DFT results

| crystal | space group | system | theory | specific surface energy [J/m²] |
|---|---|---|---|---|
| cubic Ni₂₀Ga₃B₆ | Fm3̄m, no. 225 | (311) face, NSP calculation | RPBE | 1.98 |
| hexagonal PaAu₂ | P6/mmm, no. 191 | (112̄2) face | r²SCAN+rVV10 | 1.74 |